Calculated properties

According to TM, CaMnF$_6$ (R$\bar{3}$, no. 148) has a net magnetic moment of 0.37 μB/atom.
At the MS-PBEl level, L12 CrNi$_3$ (Pm$\bar{3}$m, no. 221) (under uniaxial strain of +2% in the [001] direction) shows a net magnetic moment of 0.55 μB/atom.
At the HSE06 level, BaMnWO$_6$ (P312, no. 149) (under uniaxial strain of +2% in the [11$\bar{2}$0] direction) shows a net magnetic moment of 0.33 μB/atom.
At the PBEsol level, CoCuIn$_2$ (Imm2, no. 44) shows a net magnetic moment of 0.05 μB/atom.
According to LDA, Nb3CrC4 (Pm-3m) has a net magnetic moment of 0.24 μB/atom.
At the RS-DDH level, Fr$_2$Mn$_2$BrCl$_5$ (Amm2, no. 38) (under uniaxial strain of +1.6% in the [100] direction) (remark: not the ground state) shows a net magnetic moment of 1.00 μB/atom.
At the optB88-vdW level, Ir3Co2 (I4/mmm) shows a net magnetic moment of 0.34 μB/atom.
According to LDA, MnRh$_2$Al$_3$ (P4/mmm, no. 123) has a net magnetic moment of 0.24 μB/atom.
According to r2SCAN, GeRu$_2$O$_6$ (P$\bar{3}$1m, no. 162) has a net magnetic moment of 0.24 μB/atom.
According to LDA, MnGaO3 (P63/mmc) (on the lattice of NiGaO3) has a net magnetic moment of 0.80 μB/atom.
According to BEEF-vdW, VSnS2Se2 (P-3m1) has a net magnetic moment of 0.17 μB/atom.
At the r²SCAN-L level, LiRuF$_6$ (P312, no. 149) shows a net magnetic moment of 0.38 μB/atom.